Calculated properties

HSE06@PBE gives high quartz (SiO2) (+2.4% equibiaxial strain in (10-10)) a computed bandgap energy of 7.3 eV. In experiments on unstrained SiO2 (amorphous, fused silica), the band gap is 8.9 eV. HSE06@PBE predicts that K2Zn3P2Br2 in Ima2 (strained +4.5% in shear between [001] and [100]) has a computed bandgap energy of 3.0 eV. r2SCAN+rVV10 gives Ni2AuAg in C2/m (AFM stacking of FM (010) layers) a computed bandgap energy of 0.0 eV. RPBE gives Zn2SSe in P-4m2 (+3% equibiaxial strain in (100)) a computed bandgap energy of 1.5 eV.